DFT results

| Crystal | Space group | Method | Remark | Magnetic moment [μB/atom] |
|---|---|---|---|---|
| In3NaPd2 | P6/mmm | r2SCAN+rVV10 | - | 0.00 |
| Cu3H2Mo2O10 | P-1 | r2SCAN+U | the magnetic order is undecided | 0.00 |
| N5ThY4 | I4/mmm | r2SCAN | - | 0.00 |
| Mg4MnSeTe4 | I-4 | r2SCAN+rVV10 | - | 0.00 |
| WMo5 | Cmmm | r2SCAN | - | 0.00 |
| Ga2Mn | P4/mmm | r2SCAN+rVV10 | - | 0.00 |
| Ni3O4 | Cmmm | r2SCAN+U | - | 0.00 |
| LaCrSe3 | Pnma | r2SCAN | - | 0.00 |
| LaS5 | Cmcm | r2SCAN+D4 | - | 0.00 |
| Ba3Cu2O5 | Immm | r2SCAN+U | - | 0.00 |
| CuInTeS | I212121 | r2SCAN | - | 0.00 |
| Fe2O7P2 | P21/c | r2SCAN+U | - | 0.00 |
| CrO6Y3 | R-3 | r2SCAN | the magnetic order is undecided | 0.00 |
| CuIn2PS2 | I-4m2 | HSE06 | - | 0.00 |
| GaPd | P213 | r2SCAN | - | 0.00 |
| Hf5N4 | R-3m | r2SCAN | - | 0.00 |